Computed values

Calculations on the Ca_Y-N_O associate in cubic Y2O3 (charge +1, spin 1/2, on the Y site with 6 O at a mean 2.28 Å, about C1 symmetry, nucleus: Y with 5 O at 2.21 to 2.33 Å and 1 N at 2.61 Å, 2.61 Å from the atom with the most spin) with PBEsol on HSE06 geometries (remark: the isotropic part lacks core polarization) yield a ⁸⁹Y isotropic hyperfine coupling constant of -8.94 MHz and an A_dip(⁸⁹Y) (A∥ = A_iso + 2A_dip) of -2.34 MHz.